First-principles data

| formula | symmetry | functional | result | lab value |
|---|---|---|---|---|
| LaAuZnP2 | No. 156 | r2SCAN | ρ 7.38 g/cm^3; energy relative to competing phases 36 meV per atom; cohesive energy of the solid 3.97 eV/atom | - |
| Ba2PrSbO6 | R-3 | r2SCAN | ρ 6.57 g/cm^3; energy relative to competing phases -82 meV per atom | Ba2PrSbO6 (Fm-3m): density = 6.676 g/cm³ |
| Ba7Sr8MnO16 | C2/m | r2SCAN0 | ρ 5.55 g/cm^3; energy relative to competing phases 72 meV per atom | - |
| Zn18NiW17N36 | P3m1 | r2SCAN | ρ 11.40 g/cm^3; energy relative to competing phases 107 meV per atom; cohesive energy of the solid 5.06 eV/atom | - |
| ZrN | No. 194 | PBEsol | ρ 7.41 g/cm^3; DOS(EF) 0.13 per eV per atom | ZrN (phase not stated): density = 7.09 g/cm³ (cubic) |
| Sr16CoSc7W8O48 | P1 | r2SCAN+U | ρ 6.44 g/cm^3; energy relative to competing phases 2 meV per atom | - |
| CaRu4Bi12 | No. 204 | r2SCAN | ρ 10.65 g/cm^3; energy relative to competing phases 85 meV per atom; cohesive energy of the solid 3.24 eV/atom; DOS(EF) 0.88 per eV per atom | - |
| Ca2Ge3O8 | No. 12 | r2SCAN | ρ 4.66 g/cm^3; energy relative to competing phases 15 meV per atom; cohesive energy of the solid 5.30 eV/atom | - |
| MgScAlO4 | No. 11 | r2SCAN | ρ 3.52 g/cm^3; cohesive energy of the solid 6.35 eV/atom | - |
| GaSb | - | r2SCAN | ρ 5.52 g/cm^3; energy relative to competing phases -235 meV per atom; cohesive energy of the solid 2.93 eV/atom | density = 5.6137 g/cm³ (single crystal, 298 K), cohesive energy = 2.96 eV per atom (heats of formation) |
| Cd3ZnSe4 | No. 215 | r2SCAN+rVV10 | ρ 5.57 g/cm^3; energy relative to competing phases 9 meV per atom; cohesive energy of the solid 2.80 eV/atom | - |
| SrAg2Al5 | No. 71 | r2SCAN | ρ 4.59 g/cm^3; energy relative to competing phases 15 meV per atom; DOS(EF) 0.25 per eV per atom | - |